First-principles data

AuCu3-type YIn₃ [#221] (+1% biaxial strain in the (001) plane) was studied in PET-OMat-S (machine-learned potential), where its energy difference ΔE with respect to the unstrained lattice equals 0.938 meV per atom and its mean in-plane normal stress in the tension-positive convention equals 0.583 GPa. hexagonal close-packed Zn (+3.6% uniaxial strain along [11-20], other dimensions held) was studied in rev-vdW-DF2 (remark: doubtful), where its energy difference ΔE with respect to the unstrained lattice equals 9.282 meV per atom.